First-principles data

formula, system, method, remark, IR intensity per cell summed over both in-plane directions [km/mol]
a-SiO₂ terminated by OH at an areal density of 4.1 nm⁻², "band of the antisymmetric deformation of CH3 bonded to N (mixed with the antisymmetric deformation of CH3 bonded to C; scissor of CH2 bonded to C and N; 5 modes per cell) at the reacting site before the step O-H* + (O)2Hf(NEtMe)2* → (O)3Hf(NEtMe)* + HNEtMe (earlier: Hf(NEtMe)4 binds at O-H and loses NEtMe as HNEtMe, then the grafted group loses NEtMe as HNEtMe to another O-H), cell covering 1.5 square nanometres", PBEsol, "not checked against measurements; one small patch, and a learned potential made the glass; rough, from few k-points", 59